Y6AlGaC2 (space group Fm-3m)
functional: PET-MAD-S 1.6 (machine-learned potential)
compression modulus: 87 GPa

Ti5SiC6 (space group P31m, #157)
functional: MACE-MPA-0 (machine-learned potential)
compression modulus: 175 GPa